Compound	Space group	Case	Functional	Remark	Result
ZrTaSi	P4/nmm	-	r2SCAN	-	volume 18.1 Å³/atom
TiTaCr4	F-43m	-2% biaxial strain in the (110) plane	r2SCAN	-	volume 13.2 Å³/atom
Al1 Ga1 In3 P5	No. 8	-	PBE0	-	calculated smallest direct gap 2.632 eV
Cs1 Mg2 Na1 P2	No. 99	-	HSE06	-	calculated band gap 1.79 eV
Rh7 Ta1	No. 225	-	rev-vdW-DF2	-	energy of formation -0.28 eV/atom
Nb1 Sn1 Ta1	No. 107	-	r2SCAN	-	phonon-limited resistivity at 300 K 20.6 μΩ cm
C1 Ge1 Si8	No. 160	+1.5% biaxial strain in the (10-10) plane, other dimensions held	PBEsol	-	density of states within about 0.2 eV of the Fermi level 0.088 states/eV per atom; energy relative to the unstrained cell 6.066 meV/atom; mean in-plane stress, positive in tension 3.444 GPa
Br1 F2 K3	No. 71	+1.5% uniaxial strain along [100]	PBEsol	-	calculated smallest direct gap 4.625 eV
Al2 In1 Ni3	No. 123	-	r2SCAN	-	energy of formation -0.49 eV/atom
Au1 Li1 Pt4 Rh6	No. 139	-	TM	doubtful: it includes the strain energy of another functional's geometry	energy of formation 0.00 eV/atom
Ba1 Br1 H1 O1	No. 156	-	PBEsol	-	volume 21.1 Å³/atom
Au2 Ga1 Y3	No. 123	+0.75% uniaxial strain along [100]	MACE-MPA-0 (machine-learned potential)	-	lowest optical phonon at the zone centre (negative if imaginary) 41.07 cm⁻¹
Ag1 Ca2 Ga1	No. 225	-	rev-vdW-DF2	-	energy of formation -0.41 eV/atom
As1 Ca1 Mg1 N3	No. 4	-	r2SCAN	-	hole mass (harmonic mean over directions) 2.041 m_e; highest zone-centre vibration of the computed cell 840.7 cm⁻¹; energy of mixing from Mg2AsN3 and Ca2AsN3 in the Cmc21 structure -1.718 meV/atom
C5 Hf1 Si2 W2	No. 160	-	HSE06	doubtful: the average over energy may be far from the value at the Fermi level itself, and can even change the other way	density of states within about 0.2 eV of the Fermi level 0.245 states/eV per atom
Li3 Zn1	No. 139	on the lattice of Pd3Zn	OFR2	-	density of states within about 0.2 eV of the Fermi level 0.362 states/eV per atom; mean Fermi velocity 8.580 10⁵ m/s